intermediate in the aqueous cleavage of the Si-C bond of Si(CH3)(OH)2-CH3 (a cluster model of a low-k organosilicate) by OH⁻, 3 further explicit waters, etchant at 1 mol/L, associative path; at this point: adduct by ωB97M-V/SMD//B3LYP-D4 => Si-C Wiberg bond order (bond to the leaving group) 0.77, central Si atomic charge (IAO) 1.66 e, IAO partial charge of the leaving carbon atom -0.91 e